Formula; Theory; Remark; Thermochemical threshold at 0 K [eV]
gas-phase dissociative ionization e⁻ + TiCp → Ti⁺ + Cp + 2 e⁻; ωB97M-V//ωB97X-D3(BJ); "not checked against measurements; unsure, as CCSD(T) disagrees; a ground state's spin is unsure"; 9.98
the gas-phase dissociative electron attachment e⁻ + GaMe2(NEt2) → GaMe(NEt2)⁻ + CH3; r²SCAN-D4//ωB97X-D3(BJ); not checked against measurements; 1.82
gas-phase dissociative ionization e⁻ + MgCl(OtBu) → MgCl⁺ + OtBu + 2 e⁻; ωB97M-V//ωB97X-D3(BJ); not checked against measurements; 11.78
dissociative attachment process e + IrClBr → Cl⁻ + IrBr in the gas phase; CCSD(T)//ωB97X-D3(BJ); not checked against measurements; 0.39